r²SCAN, with a core hole gives MgRu₃Os₃Al₂Si₇ in P1̄, no. 2 (element: Al) an average Al 2p3/2 binding energy (core-hole method) of 73.03 eV and a span of 2p3/2 XPS binding energies over all aluminum sites of 0.45 eV.